Simulation summary

formula  system  theory  remark  Hirshfeld charge of the C atom (in the top atomic layer) [e]  Hirshfeld charge of the C atom (in the second atomic layer) [e]  Hirshfeld charge of the C atom (in the third atomic layer (between the dimer rows)) [e]  Hirshfeld charge of the C atom (in the third atomic layer (under a dimer row)) [e]  Hirshfeld charge of the C atom (in the fourth atomic layer (between the dimer rows)) [e]  Hirshfeld charge of the C atom (in the fourth atomic layer (under a dimer row)) [e]
clean Si(001)-2×1, strained by +3.0% in its plane  neutral C atom on Si's site, simulation box cross-sectional area: 2.51 nm2  r2SCAN+rVV10  a bare dimer is flat rather than buckled in some state; on this stretched face a flat dimer may be lower  -0.30  -0.27  -0.25  -0.27  -0.25  -0.28